Computed values

Compound  Symmetry  Method  Remark  Undoped Seebeck coefficient at room temperature in the density-of-states scattering model [μV/K]  Undoped Seebeck coefficient at 600 K in the density-of-states scattering model [μV/K]  Undoped Seebeck coefficient at 900 K in the density-of-states scattering model [μV/K]
BaAu2P4  Fddd  r2SCAN + spin-orbit coupling  The undoped crystal's own electrons and holes change the coefficient by 10 μV/K or more up to 10¹⁸ per cm³ at 600 K and up to 10¹⁹ at 900 K, and the second set's often at heavier doping and lower temperature too. Those values hang on the gap, and on giving electrons and holes the same relaxation time. r2SCAN usually makes a gap too narrow. HSE06 gives these bands a gap of 0.75 eV  400  332  275